Calculated properties

## monoclinic HfO2, Al–Ta defect pair (Al_Hf–Ta_Hf)
HSE06 results
net spin moment (charge +1): 1 μB
net spin moment (charge 0): 0 μB
net spin moment (charge -1): 1 μB
net spin moment (charge -2): 2 μB